DFT results

- Ir$_2$Si$_3$Te$_3$ (space group R-3), light: 450, lifetime: 1, gap: HSE06, bands: semilocal: a photovoltaic cell's simulation (drift-diffusion, with HSE06's gap and AMSET on r²SCAN's bands) PCE under a 450 nm laser 32.6 %, PV cell open circuit voltage under laser light (λ = 450 nm) 1.08 V, I$_{sc}$ per watt of incident laser power at 450 nm 361 mA/W, FF under 450 nm laser irradiation 84 %
- AlCdMgLiTe$_4$ (space group I-4), light: 450, lifetime: 1, gap: HSE06, bands: semilocal: a photovoltaic cell's simulation (drift-diffusion, with HSE06's gap and AMSET on r²SCAN's bands) PCE under a 450 nm laser 62.0 %, PV cell open circuit voltage under laser light (λ = 450 nm) 2.10 V, I$_{sc}$ per watt of incident laser power at 450 nm 351 mA/W, FF under 450 nm laser irradiation 84 %
- ordered CaMg$_{0.5}$Cd$_{0.5}$AsI (space group P3m1), light: 450, lifetime: 1, gap: HSE06, bands: semilocal: a photovoltaic cell's simulation (drift-diffusion, with HSE06's gap and AMSET on r²SCAN's bands) PCE under a 450 nm laser 45.4 %, PV cell open circuit voltage under laser light (λ = 450 nm) 1.47 V, I$_{sc}$ per watt of incident laser power at 450 nm 357 mA/W, FF under 450 nm laser irradiation 86 %
- CuCsS (space group Cmcm), light: 450, lifetime: 1, gap: HSE06, bands: semilocal: a photovoltaic cell's simulation (drift-diffusion, with HSE06's gap and AMSET on r²SCAN's bands) PCE under a 450 nm laser 62.7 %, PV cell open circuit voltage under laser light (λ = 450 nm) 2.11 V, I$_{sc}$ per watt of incident laser power at 450 nm 356 mA/W, FF under 450 nm laser irradiation 83 %